Within r²SCAN+rVV10, amorphous Si90N10 at 2.432 g/cm³ (remark: a learned potential made the glass; this method failed its lab check; its conductivities tend to be low) is found to have a thermal conductivity (Allen-Feldman, 300 K) of 0.757 W m-1 K-1 and an α(300 K) of 0.429 mm²/s.

a-Ga<sub>14</sub>Ge<sub>27</sub>Si<sub>13</sub>Te<sub>46</sub> was studied in r²SCAN+rVV10 (remark: a learned potential made the glass; this method failed its lab check; its conductivities tend to be low), where its thermal conductivity (Allen-Feldman, 300 K) equals 0.157 W m-1 K-1 and its α(300 K) equals 0.121 mm²/s.

amorphous Ge46Te54 oxide was studied in r²SCAN+rVV10 (remark: a learned potential made the glass; this method failed its lab check; its conductivities tend to be low), where its thermal conductivity (Allen-Feldman, 300 K) equals 0.508 W m-1 K-1 and its α(300 K) equals 0.246 mm²/s.

Within r²SCAN+rVV10, a-Si<sub>0.74</sub>Y<sub>0.26</sub>O<sub>x</sub>N<sub>y</sub> (N/(N+O) = 0.58) (remark: a learned potential made the glass; this method failed its lab check; its conductivities tend to be low) is found to have a thermal conductivity (Allen-Feldman, 300 K) of 0.896 W m-1 K-1 and an α(300 K) of 0.440 mm²/s.

a-In<sub>0.6</sub>Al<sub>0.4</sub>O<sub>1.5</sub> was studied in r²SCAN+rVV10 (remark: a learned potential made the glass; this method failed its lab check; its conductivities tend to be low), where its thermal conductivity (Allen-Feldman, 300 K) equals 0.789 W m-1 K-1 and its α(300 K) equals 0.323 mm²/s.

a-As<sub>37</sub>S<sub>39</sub>Se<sub>24</sub> was studied in r²SCAN+rVV10 (remark: a learned potential made the glass; this method failed its lab check; its conductivities tend to be low), where its thermal conductivity (Allen-Feldman, 300 K) equals 0.157 W m-1 K-1 and its α(300 K) equals 0.114 mm²/s.

a-In<sub>0.5</sub>Sn<sub>0.27</sub>Ga<sub>0.14</sub>Al<sub>0.09</sub>O<sub>1.635</sub> was studied in r²SCAN+rVV10 (remark: a learned potential made the glass; this method failed its lab check; its conductivities tend to be low), where its thermal conductivity (Allen-Feldman, 300 K) equals 0.778 W m-1 K-1 and its α(300 K) equals 0.318 mm²/s.

a-Hf<sub>0.65</sub>Ba<sub>0.35</sub>O<sub>1.65</sub> was studied in r²SCAN+rVV10 (remark: a learned potential made the glass; this method failed its lab check; its conductivities tend to be low), where its thermal conductivity (Allen-Feldman, 300 K) equals 0.602 W m-1 K-1 and its α(300 K) equals 0.281 mm²/s.

a-Hf<sub>0.56</sub>Al<sub>0.24</sub>Y<sub>0.2</sub>O<sub>x</sub>N<sub>y</sub> (N/(N+O) = 0.17) was studied in r²SCAN+rVV10 (remark: a learned potential made the glass; this method failed its lab check; its conductivities tend to be low), where its thermal conductivity (Allen-Feldman, 300 K) equals 0.797 W m-1 K-1 and its α(300 K) equals 0.328 mm²/s.

a-Ge<sub>44</sub>Se<sub>35</sub>Te<sub>21</sub> was studied in r²SCAN+rVV10 (remark: a learned potential made the glass; this method failed its lab check; its conductivities tend to be low), where its thermal conductivity (Allen-Feldman, 300 K) equals 0.169 W m-1 K-1 and its α(300 K) equals 0.123 mm²/s.

Within r²SCAN+rVV10, amorphous Si68H20N12 at 2.341 g/cm³ (remark: a learned potential made the glass; this method failed its lab check; its conductivities tend to be low) is found to have a thermal conductivity (Allen-Feldman, 300 K) of 0.649 W m-1 K-1 and an α(300 K) of 0.355 mm²/s.

Within r²SCAN+rVV10, a-Ge<sub>14</sub>S<sub>50</sub>Si<sub>36</sub> (remark: a learned potential made the glass; this method failed its lab check; its conductivities tend to be low) is found to have a thermal conductivity (Allen-Feldman, 300 K) of 0.272 W m-1 K-1 and an α(300 K) of 0.197 mm²/s.